DFT results

compound, space group, system, method, remark, E_surf [J/m²]
K2Ge2SiO7 (101), P-42_1m, -, r2SCAN+rVV10, -, 0.8
Hg4Ti2Te3S (0001), P-3m1, -, DFT (r2SCAN), -, 0.1
La3Mg3Ni2Zn (21-30), P-62m, spin-paired calculation, DFT (r2SCAN), -, 0.9
Sr8Sb5Br (100), I-4, -, r2SCAN+rVV10, may be polar, 0.8